Compound, Case, Theory, Remark, Result
non-crystalline Al₂O₃ with 7.2 surface OH groups per square nanometer, "reaction PH2(tBu) → PH(tBu)* + H* (PH2(tBu) = (tert-butyl)phosphine), 1.11 nm² cell, gas at 10 Pa", transition-state theory on r²SCAN+rVV10, "this method missed its lab check on sticking probabilities; one patch of a glass that a learned potential made; the product can fall back, so it assumes a further step that takes 1 s; the slab has a lower form; with estimated vibrations", "log10 of the net rate per site in s⁻¹, ignoring competing reactions (150 °C) -30.3; log10 of the net rate per site in s⁻¹, ignoring competing reactions (250 °C) -27.0; log10 of the net rate per site in s⁻¹, ignoring competing reactions (350 °C) -24.8; log10 of the net rate per site in s⁻¹, ignoring competing reactions (450 °C) -23.2"
bare Ru(0001), "reaction [C5H14NSi]* + CoCp(CO)2 → C5H5* + [C5H14NSi]Co(CO)2* (CoCp(CO)2 = dicarbonyl(cyclopentadienyl)cobalt) at a full inhibitor layer of (dimethylamino)trimethylsilane (bound by SiMe3(NMe2) → SiC5H14N* + ½ H2; 1.9 per nm²), 1.57 nm² cell, gas at 10 Pa", transition-state theory on r²SCAN+rVV10, "not checked against measurements; from a constrained structure, not a true saddle; with estimated vibrations", "log10 of the net rate per site in s⁻¹, ignoring competing reactions (150 °C) -26.7; log10 of the net rate per site in s⁻¹, ignoring competing reactions (250 °C) -21.9; log10 of the net rate per site in s⁻¹, ignoring competing reactions (350 °C) -18.6"
non-crystalline SiO₂ with 4.1 surface OH groups per square nanometer, "reaction O-H* + RuO4 → O-RuO3(OH)* at a full inhibitor layer of butylphosphonic acid (bound by BuPO3H2 + OH* → PC4H10O3* + H2O; 3.4 per nm²), 1.45 nm² cell, gas at 10 Pa", transition-state theory on HSE06-D3(BJ)//r²SCAN+rVV10, "not checked against measurements; one patch of a glass that a learned potential made; the product can fall back, so it assumes a further step that takes 1 s; the slab has a lower form; with estimated vibrations", "log10 of the net rate per site in s⁻¹, ignoring competing reactions (150 °C) -33.3; log10 of the net rate per site in s⁻¹, ignoring competing reactions (250 °C) -29.2; log10 of the net rate per site in s⁻¹, ignoring competing reactions (350 °C) -26.5"
amorphous Si₃N₄ surface with 4.3 NH₂ nm⁻² and 4.3 NH nm⁻², "reaction N-H* + Ru(tmm)(CO)3 → N-Ru(CO)3(tmm·H)* (Ru(tmm)(CO)3 = tricarbonyl(trimethylenemethane)ruthenium) at a full inhibitor layer of dichlorodimethylsilane (bound by SiMe2Cl2 + H* → SiC2H6Cl* + HCl; 2.6 per nm²), less one molecule per cell,, 1.16 nm² cell, gas at 10 Pa", transition-state theory on ωB97M-V//r²SCAN+rVV10, "not checked against measurements; from a constrained structure, not a true saddle; its edge-sharing tetrahedra may be unusually reactive; one patch of a glass that a learned potential made; the product can fall back, so it assumes a further step that takes 1 s; the slab has a lower form; the true top may be higher; with estimated vibrations", "log10 of the net rate per site in s⁻¹, ignoring competing reactions (150 °C) -12.6; log10 of the net rate per site in s⁻¹, ignoring competing reactions (250 °C) -12.7; log10 of the net rate per site in s⁻¹, ignoring competing reactions (350 °C) -12.9"
clean (110) surface of tungsten, "reaction MoO2Cl2 → MoO2Cl* + Cl* at a full inhibitor layer of (dimethylamino)trimethylsilane (bound by SiMe3(NMe2) → SiC5H14N* + ½ H2; 2.0 per nm²), 1.48 nm² cell, gas at 10 Pa", transition-state theory on r²SCAN+rVV10, not checked against measurements; with estimated vibrations, "log10 of the net rate per site in s⁻¹, ignoring competing reactions (250 °C) 4.2; log10 of the net rate per site in s⁻¹, ignoring competing reactions (400 °C) 4.2; log10 of the net rate per site in s⁻¹, ignoring competing reactions (550 °C) 4.1"